Computed values

Q: What does r2SCAN + dilute-defect thermodynamics give for AlRe2 (I4/mmm, no. 139) (0.2 atomic percent excess aluminum) (remark: this method missed its lab check on diffusion in compounds; the path's top is no true saddle, so the barrier is a little low)?
A: The effective activation energy at 300 °C of diffusion by the Re vacancy, formation plus migration (along c) is 6.02 eV.